PBE0 predicts that trirutile nickel tantalate has an onset energy of strong light absorption (abs. coeff. 10/μm) of 6.202 eV, a reflectance at 589 nm of 12.50 %, an index of refraction at 589 nm of 2.094, an extinction coefficient at 589 nm of 0.000, an index of refraction at 193 nm of 2.915 and an extinction coefficient at 193 nm of 0.256.
r2SCAN gives tetragonal strontium tin oxide (P = 1.5 GPa) an onset energy of strong light absorption (abs. coeff. 10/μm) of 4.240 eV, a reflectance at 589 nm of 11.24 %, an index of refraction at 589 nm of 2.009, an extinction coefficient at 589 nm of 0.000, an index of refraction at 193 nm of 2.291 and an extinction coefficient at 193 nm of 0.322.